DFT results

We ran r2SCAN+U on TbCoO3 (space group Pnma) and found that its total mag. moment w/o 4f contribution is 0.00 μB per formula unit. We ran r²SCAN on AlFeHf (space group Amm2) and found that its mean Hf Bader volume is 15.5 Å^3, its mean Fe Bader volume is 17.6 Å^3 and its mean Al Bader volume is 13.8 Å^3.